Simulation summary

Ti3S2Te4 (space group P3m1); rVV10 (remark: doubtful: the average over energy may be far from the value at the Fermi level itself, and can even change the other way); electronic density of states near the Fermi level (within about 0.2 eV) 0.523 states/eV per atom